Calculated properties

hafnium oxide [Pca21, No. 29], O-site N (NO), O site in a shell of 4 Hf, mean radius 2.18 Å, charge states 0 and -1 with net moments of 1 μB and 0 μB respectively, the 0 state being metastable by DD-r2SCAN (remark: such values missed their lab check) → vertical optical emission energy, conduction band to defect, charge 0 before capture 3.47 eV, Franck-Condon photoionization energy for electron release from charge -1 6.03 eV, Eem for hole capture at q = -1 (vertical, if radiative) 0.85 eV, vertical photoionization energy for hole emission from charge state 0 3.41 eV